Calculated properties

## isolated Mo adatom on Mo(110) with 0.25 ML of Pb substituted into the surface layer
transition-state theory on PBEsol with r²SCAN+rVV10's prefactor results
remark: not checked against measurements; the adatom is metastable, as it's lower once it enters or rearranges the surface; the added element's arrangement is assumed
k_hop per path along the easiest direction (T = 25 °C): 5.7e-14 s⁻¹
k_hop per path along the easiest direction (T = 100 °C): 9.6e-09 s⁻¹
k_hop per path along the easiest direction (T = 250 °C): 0.0086 s⁻¹
k_hop per path along the easiest direction (T = 400 °C): 17 s⁻¹

## isolated Co adatom on Cu(100) with 25% Si in the top layer
transition-state theory on r²SCAN+rVV10 results
remark: not checked against measurements; the adatom is metastable, as it's lower once it enters or rearranges the surface; the added element's arrangement is assumed
k_hop per path along the easiest direction (T = 25 °C): 0.00051 s⁻¹
k_hop per path along the easiest direction (T = 100 °C): 0.83 s⁻¹
k_hop per path along the easiest direction (T = 250 °C): 3800 s⁻¹
k_hop per path along the easiest direction (T = 400 °C): 410000 s⁻¹

## isolated Cu adatom on Ru(0001) with 25% Co in the top layer
transition-state theory on RPBE with PBEsol's prefactor results
remark: not checked against measurements; the added element's arrangement is assumed; only a scale, as the barrier is under 3 kT
k_hop per path along the easiest direction (T = 250 °C): 1.9e+11 s⁻¹
k_hop per path along the easiest direction (T = 400 °C): 3.3e+11 s⁻¹